clean TiN(100) vs. amorphous Si₃N₄ (4.3 NH₂/nm², 4.3 NH/nm²), initial uptake of tricarbonyl(1,3-cyclohexadiene)ruthenium after the inhibitor acetylacetone (enol) (100 Pa; a layer with a one-molecule gap in each cell wherever it stays), precursor partial pressure 10 Pa / transition-state theory on rev-vdW-DF2//r²SCAN+rVV10 (no better than guessing on published processes) (remark: this method missed its lab check on sticking probabilities; first steps on ideal surfaces, not a film's selectivity; one patch of a glass that a learned potential made; the slab has a lower form; this approach missed its lab check on selectivity; uptake on TiN(100) may be too low) / decimal log of the ratio of uptake rates on TiN(100) and on Si₃N₄ at 150 °C: -11.8 / decimal log of the ratio of uptake rates on TiN(100) and on Si₃N₄ at 250 °C: -9.7 / decimal log of the ratio of uptake rates on TiN(100) and on Si₃N₄ at 350 °C: -8.3